Simulation summary

α-quartz SiO2 in P3221, F on O's site next to P on Si's site, charge -1, spin 1/2, about C1 symmetry, nucleus: O with 1 Si at 1.61 Å and 1 P at 1.62 Å, 1.62 Å from the atom with the most spin | r2SCAN on HSE06 geometries (remark: this charge is never the stable one; in a test radical the isotropic part was over 25% off the all-electron value) | ¹⁷O isotropic hyperfine coupling constant -8.57 MHz | ¹⁷O axial hyperfine parameter b with A∥ = a + 2b -3.86 MHz
InGaZnO4 in #10, hydrogen interstitial next to a gallium-site vacancy, Ga and Zn ordered in rows, charge -1, spin 1/2, about C1 symmetry, nucleus: O with 2 Ga at 1.89 to 2.18 Å and 2 Zn at 1.98 to 1.99 Å, 2.55 Å from the atom with the most spin | DD-PBE0 on HSE06 geometries (remark: this charge is never the stable one) | ¹⁷O isotropic hyperfine coupling constant -24.0 MHz | ¹⁷O axial hyperfine parameter b with A∥ = a + 2b -15.5 MHz | ∫(ρ↑ − ρ↓) dV over the atom's Voronoi cell 0.087 electrons
monoclinic HfO2 in P21/c, Mg on Hf's site next to interstitial H, charge 0, spin 1/2, about C1 symmetry, nucleus: O with 1 Mg at 2.13 Å and 3 Hf at 2.14 to 2.22 Å, 2.6 Å from the atom with the most spin | DD-PBE0 on HSE06 geometries (remark: this charge is never the stable one) | ¹⁷O isotropic hyperfine coupling constant -4.51 MHz | ¹⁷O axial hyperfine parameter b with A∥ = a + 2b -5.11 MHz | ¹⁷O quadrupole coupling constant 0.78 MHz | ∫(ρ↑ − ρ↓) dV over the atom's Voronoi cell 0.028 electrons
α-Al2O3, aluminum self-interstitial, charge +2, spin 1/2, about C3 symmetry, nucleus: O with 4 Al at 1.77 to 2.11 Å, 1.77 Å from the atom with the most spin, mean of 3 alike | DD-PBE0 on HSE06 geometries (remark: this charge is never the stable one) | ¹⁷O isotropic hyperfine coupling constant -15.5 MHz | ¹⁷O axial hyperfine parameter b with A∥ = a + 2b -2.39 MHz | ¹⁷O quadrupole coupling constant 2.81 MHz | ∫(ρ↑ − ρ↓) dV over the atom's Voronoi cell 0.012 electrons
HfZrO4 in Pc, Si on Hf's site, polar orthorhombic phase, Hf and Zr in alternate (001) planes, charge +1, spin 1/2, about C1 symmetry, nucleus: O with 1 Hf at 2.04 Å, 1 Zr at 2.14 Å and 1 O at 2.31 Å, with the most spin | r2SCAN on HSE06 geometries (remark: in a test radical the isotropic part was over 25% off the all-electron value) | ¹⁷O isotropic hyperfine coupling constant -82.0 MHz | ¹⁷O axial hyperfine parameter b with A∥ = a + 2b -104 MHz
baddeleyite (ZrO2), aluminum replacing zirconium, charge 0, spin 1/2, about C1 symmetry, nucleus: O with 1 Al at 1.86 Å and 2 Zr at 2.04 to 2.16 Å, 2.68 Å from the atom with the most spin | DFT-HSE06 (remark: a lower, rearranged state exists) | ¹⁷O isotropic hyperfine coupling constant -6.00 MHz | ¹⁷O axial hyperfine parameter b with A∥ = a + 2b -5.33 MHz | ¹⁷O quadrupole coupling constant -1.04 MHz | EFG asymmetry (Vxx − Vyy)/Vzz 0.39 | ∫(ρ↑ − ρ↓) dV over the atom's Voronoi cell 0.029 electrons | s-orbital spin population in the atom's PAW sphere 0.001 electrons
bixbyite In2O3 in #206, indium-site vacancy next to tin replacing indium, charge -1, spin 1/2, on the In site with 6 O at a mean 2.18 Å and the In site with 6 O at a mean 2.19 Å, about C1 symmetry, nucleus: O with 4 In at 2.17 to 2.26 Å, 2.73 Å from the atom with the most spin | DD-PBE0 on HSE06 geometries (remark: this charge is never the stable one) | ¹⁷O isotropic hyperfine coupling constant -4.45 MHz | ¹⁷O axial hyperfine parameter b with A∥ = a + 2b -8.82 MHz | ¹⁷O quadrupole coupling constant 1.98 MHz | ∫(ρ↑ − ρ↓) dV over the atom's Voronoi cell 0.047 electrons
rutile GeO2, aluminum replacing germanium, charge 0, spin 1/2, about Cs symmetry, nucleus: O with 3 Ge at 1.86 to 1.92 Å, 2.65 Å from the atom with the most spin, mean of 2 alike | DFT-HSE06 | ¹⁷O isotropic hyperfine coupling constant -1.69 MHz | ¹⁷O axial hyperfine parameter b with A∥ = a + 2b -4.08 MHz | ¹⁷O quadrupole coupling constant 7.60 MHz | EFG asymmetry (Vxx − Vyy)/Vzz 0.10 | ∫(ρ↑ − ρ↓) dV over the atom's Voronoi cell 0.019 electrons | site-projected net spin of p character (PAW sphere) 0.018 electrons
monoclinic Ga2O3, oxygen-site vacancy next to nitrogen replacing oxygen, charge 0, spin 1/2, on the O site with 3 Ga at a mean 1.91 Å and the O site with 4 Ga at a mean 2.01 Å, about Cs symmetry, nucleus: O with 3 Ga at 1.84 to 1.96 Å, 3.52 Å from the atom with the most spin, mean of 2 alike | DFT-HSE06 (remark: this charge is never the stable one) | ¹⁷O isotropic hyperfine coupling constant -12.3 MHz | ¹⁷O axial hyperfine parameter b with A∥ = a + 2b -1.77 MHz | ¹⁷O quadrupole coupling constant 5.92 MHz | EFG asymmetry (Vxx − Vyy)/Vzz 0.32 | ∫(ρ↑ − ρ↓) dV over the atom's Voronoi cell 0.015 electrons | s-orbital spin population in the atom's PAW sphere 0.001 electrons
Si2N2O in #36, germanium replacing silicon, charge -1, spin 1/2, about C1 symmetry, nucleus: O with 1 Si at 1.61 Å and 1 Ge at 1.89 Å, 1.89 Å from the atom with the most spin | DFT-HSE06 (remark: this charge is never the stable one) | ¹⁷O isotropic hyperfine coupling constant -155 MHz | ¹⁷O axial hyperfine parameter b with A∥ = a + 2b -29.3 MHz | ¹⁷O quadrupole coupling constant 3.86 MHz | EFG asymmetry (Vxx − Vyy)/Vzz 0.79 | ∫(ρ↑ − ρ↓) dV over the atom's Voronoi cell 0.188 electrons | s-orbital spin population in the atom's PAW sphere 0.017 electrons